DFT results

[r2SCAN+U] FeTi3TaO10 (space group C2/m): volumetric mass density = 5.05 g/cm3, energy relative to the most stable decomposition products = 34 meV/atom
[DFT-r2SCAN] orthorhombic Be2Ta3Si (space group No. 70): volumetric mass density = 11.96 g/cm3, energy relative to the most stable decomposition products = -11 meV/atom, cohesive energy of the solid = 6.53 eV/atom, total density of states (TDOS) at EF = 0.33 per eV per atom
[DFT-r2SCAN] monoclinic ZnP3Cl2 (space group No. 3): volumetric mass density = 2.43 g/cm3, cohesive energy of the solid = 3.03 eV/atom
[DFT-r2SCAN] orthorhombic Fe2Co2O3N (space group No. 35): volumetric mass density = 5.31 g/cm3, energy relative to the most stable decomposition products = 140 meV/atom, cohesive energy of the solid = 4.93 eV/atom